With r2SCAN meta-GGA, we obtain for AlCo4Mn3 (I4/mmm) an elastic shear modulus of 125 GPa and an E of 311 GPa.
With r2SCAN meta-GGA, we obtain for Ag2RuSc8 (C2/m) an elastic shear modulus of 36 GPa and an E of 94 GPa.
Calculations on Ga3Zr (I4/mmm) with r2SCAN meta-GGA yield an elastic shear modulus of 83 GPa and an E of 198 GPa.
Calculations on Fe6MnSi (Cmmm) with r2SCAN meta-GGA yield an elastic shear modulus of 70 GPa and an E of 183 GPa.